Compound & Space group & System & Method & Result \\
\hline
AlIn$_2$As$_3$ & Cmcm, no. 63 & - & r2SCAN meta-GGA & cell volume per atom 21.5 Å^3/atom \\
Sn$_3$Ge$_{12}$Si & R3m, no. 160 & under biaxial strain of +0.8% in the (0001) plane & SevenNet-l3i5 (machine-learned potential) & elastic strain energy 0.915 meV per atom; mean biaxial stress (tension positive) 0.717 GPa \\